Computed values

| formula | symmetry | case | theory | remark | result |
|---|---|---|---|---|---|
| hexagonal Mo1 S2 Ta1 Te2 | P-6m2 | Sb substituting for Ta (SbTa), 1 in 4 | PBE+D3(BJ) | - | substitution energy 1.7 eV |
| rhombohedral Li2 Nb1 O6 Ta1 | R-3 | - | WC | - | calculated E_g 2.7 eV |
| Al3NPAs | P3m1 | - | PBE | - | lattice parameter a 3.725 angstrom; unit-cell edge length c 17.93 angstrom |
| monoclinic Ge3 N8 Si2 Sn1 | Pm | neutral N vacancy (VN) (site 8 of 8), 28-atom cell | r2SCAN+D3(BJ)-ATM | doubtful | cell spin magnetic moment 0.417 μ_B; maximum spin magnetic moment on a single atom 0.027 μ_B |
| tetragonal indium bismuthide | P4/nmm | (100) surface plane, 7.3 Å film | LDA | - | WF 4.0 eV |
| cubic Al3 In1 N4 | P-43m | - | PBEsol | - | VRH shear modulus G 95.83 GPa; E_Hill 244.6 GPa; ΔE_mix vs. F-43m InN and F-43m AlN 48.38 meV atom⁻¹; Poisson's ratio (Voigt–Reuss–Hill average) 0.276; empirically estimated Vickers hardness 14.47 GPa; longitudinal wave velocity of the polycrystalline aggregate 8.289 km/s |
| ZnPS3 | C2/m | - | PBE+D3(BJ) | - | average interlayer distance d 6.352 angstrom |
| monoclinic Bi1 S3 Sb1 | C2/m | isolated sheet, 2 layers | PBEsol+D3 | doubtful: it includes the strain energy of another functional's geometry | cleavage energy 0.5 J/m2 |